Crystal & Symmetry & Method & Result \\
\hline
CuRh$_{4}$Sn$_{2}$Y & R-3m & r2SCAN meta-GGA & bulk modulus K 149 GPa \\
Al$_{5}$BaY$_{4}$ & P4/mmm & r2SCAN meta-GGA & Y–Al nearest-neighbor distance 3.07 Å; Ba–Al nearest-neighbor distance 3.57 Å \\